DFT results

antifluorite K2O, (1 1 0) face, film thickness 9.0 Å by r2SCAN+D3(BJ)-ATM -> valence band maximum below the vacuum level 2.47 eV
cubic PtCdGa (space group F-43m, no. 216) by DFT-PBEsol -> cell volume per atom 19.4 Å³ per atom
tetragonal SrZn2Ag (space group P4/mmm, no. 123), (1 1 0) face, film thickness 12.1 Å by DFT-PBEsol -> average nearest-neighbor distance 2.791 angstrom, extent of the slab's atomic coordinates along the surface normal 10.70 angstrom, minimum interatomic distance 2.509 angstrom
rhombohedral Y2GaInN4 (space group R-3m, no. 166), (11-20) face, film thickness 5.0 Å by DFT-r2SCAN -> average nearest-neighbor distance 2.121 angstrom, extent of the slab's atomic coordinates along the surface normal 3.421 angstrom, minimum interatomic distance 1.887 angstrom
monoclinic YCBr (space group C2/m, no. 12), neutral C self-interstitial, periodic cell with 24 atoms by PBE+D3(BJ) -> density of states within about 0.4 eV of the Fermi energy 0.149 states/eV per atom
trigonal Ba3Ti2NbO9 (space group P-3m1, no. 164) by DFT-PBEsol -> density of states within about 0.4 eV of the Fermi energy 0.195 states/eV per atom
trigonal BiAlS3 (space group P3m1, no. 156), ultrathin sheet, 1-layer slab by DFT (LDA) (remark: doubtful) -> valence band maximum below the vacuum level 5.04 eV
hexagonal ZrMoN2 (space group P-6, no. 174), neutral Mo vacancy (site 2 of 3), periodic cell with 36 atoms by DFT-r2SCAN -> density of states within about 0.4 eV of the Fermi energy 0.324 states/eV per atom
monoclinic SnSSe (space group P21/m, no. 11), ultrathin sheet, 1-layer slab by r2SCAN+D3(BJ) -> valence band maximum below the vacuum level 6.44 eV
monoclinic Mg4S3Te (space group Pm, no. 6), Sb on the Te site (site 2 of 2), site fraction 1/4 by DFT-r2SCAN (remark: doubtful) -> cell spin magnetic moment 0.333 μB, maximum spin magnetic moment on a single atom 0.097 μB
tetragonal Hf2TiNbO8 (space group I-4m2, no. 119) by DFT-PBE -> E_form -2.96 eV/atom
tetragonal WTaO4 (space group P-421m, no. 113) by DFT-r2SCAN -> density of states within about 0.4 eV of the Fermi energy 0.346 states/eV per atom
tetrataenite (NiFe), (1 1 0) face, film thickness 5.2 Å by EAM (force field) -> γ_surf 1.70 J m-2
cubic SiP2, neutral Si-on-P antisite, P-rich environment, 24 atoms per supercell by PET-OMat-S (machine-learned potential) -> defect formation energy 1.33 eV
monoclinic BiInSe3 (space group P21/m, no. 11), ultrathin sheet, 1-layer slab by PBE0@PBE -> calculated minimum direct band gap 1.692 eV
KAlMo2O8 (space group P-3m1), (10-10) surface, 4.9 Å film by DFT-PBE -> valence band maximum below the vacuum level 6.30 eV
tetragonal LaIrGe3 (space group I4mm, no. 107), (1 0 0) face, film thickness 4.5 Å by revPBE (remark: doubtful: it includes the strain energy of another functional's geometry) -> γ_surf 0.93 J m-2
monoclinic NaLaCd4P4 (space group P2/m, no. 10), (1 0 0) face, film thickness 14.0 Å by SevenNet-0 (machine-learned potential) -> γ_surf 0.32 J m-2
rhombohedral ScLaBiFeO6 (space group R3, no. 146) by CHGNet 0.3.0 (machine-learned potential) (remark: not the ground state) -> isotropic shear modulus μ (Hill approximation) 45.15 GPa, Hill Young's modulus EH 117.5 GPa, elastic stiffness constant C11 200.6 GPa, elastic stiffness constant C12 105.1 GPa, elastic stiffness constant C13 64.55 GPa, elastic stiffness constant C33 99.64 GPa
chalcopyrite CdGeAs2, Sn on the Ge site, site fraction 1/8 by PW91 (remark: doubtful: it includes the strain energy of another functional's geometry) -> substitution energy -0.11 eV
orthorhombic MgSnSiO5 (space group Amm2, no. 38) by DFT-r2SCAN -> electron band mass 0.38 m_e
MnFe2Co (space group Imma) by DFT-PBEsol -> calculated density 8.511 g/cm3, average nearest-neighbor distance 2.427 angstrom, unit cell dimension a 5.571 angstrom, lattice constant b 5.617 angstrom, c-axis length 5.626 angstrom, mean bond length at the Fe site for 8-fold coordination 2.427 angstrom
MgCuAl2 (space group Cmcm), (001) surface, 14.2 Å film by DFT-r2SCAN (remark: doubtful: it includes the strain energy of another functional's geometry) -> γ_surf 1.54 J m-2
β-GaS (space group P63/mmc), neutral Ga interstitial, 32-atom cell, Ga-rich by PBEsol+D3(BJ) (remark: doubtful: it includes the strain energy of another functional's geometry) -> defect formation energy 1.44 eV